crystal	symmetry	case	method	remark	result	experiment
GaInO3(0001)	R-3	18.8 Å thin film	PBE0@PBE	-	calculated direct band gap 4.027 eV	bulk GaInO3 (β-Ga2O3 type, C2/m): band gap = 3.3 eV (approximate)
ordered CdS0.5Te0.5(11-20)	P3m1	4.3 Å thin film	DFT-LDA	-	CBM depth below vacuum 3.70 eV	-
BaCd2CTe	P3m1	(11-20) surface, 4.4 Å film	DFT (PBEsol)	-	calculated direct band gap 0.803 eV	-
Re7B3	P63mc	-	DFT (PBE)	-	density of states within about 0.4 eV of the Fermi energy 0.529 states/eV per atom	-
B3P2N	-	freestanding sheet	DFT (PBEsol)	-	calculated band gap 0.85 eV	-
Mg2GeSiN4	Pc	neutral Ge on the Mg site (Ge_Mg) (site 2 of 2), supercell of 32 atoms	HSE06 hybrid DFT	doubtful	calculated largest energy gap near the Fermi level 2.645 eV	-
Ni2CuZn(110)	Fm-3m	6.0 Å thin film	DFT (PBEsol)	-	γ_surf 2.04 J m-2	-
NbRu2Al	P4/mmm	(110) surface, 8.8 Å film	DFT (PBEsol)	doubtful: it includes the strain energy of another functional's geometry	γ_surf 2.53 J m-2	-
Pb2Si4C5Ge	Cm	-	PET-OMat-S (machine-learned potential)	-	formation energy per atom 0.52 eV/atom	-
3C-carborundum(110)	-	d_slab = 13.9 Å, hydrogen termination	DFT-LDA	doubtful: it includes the strain energy of another functional's geometry	surface energy γ relative to the bulk crystal and gas-phase H2 -0.179 J m-2	-
Ge2PbC3	P3m1	neutral C vacancy (site 2 of 3), 24-atom cell, from the pure elements	TPSS	doubtful: it includes the strain energy of another functional's geometry	E_form -3.04 eV	-
Co3Al2GeO8	Imm2	neutral Co vacancy defect (Vac_Co) (4-fold site), supercell of 28 atoms	DFT (PBEsol)	-	mean outward displacement of first-shell atoms from the defect site 0.110 angstrom; maximum atomic displacement in the host lattice 0.220 angstrom	-